First-principles data

We ran PBEsol+DMFT at 600 K on HgTi3N2 (P63/mmc, no. 194) and found that its share of the density of states projected onto magnetic ions at the poorer gap edge in dynamical mean-field theory (0 if there is no gap or a wide band sets it) is 0.00 %.